Crystal & Space group & System & Theory & Result \\
\hline
BiAsO3 & P21/c & - & HSE06+D3 & calculated energy band gap 3.62 eV \\
Ag2Ba2LiKPo3Te3 & Pmmn & spin-unpolarized & r2SCAN+rVV10 & theoretical density 6.72 g/cc; E_coh per atom 3.40 eV/atom; D(EF) 0.10 per eV per atom \\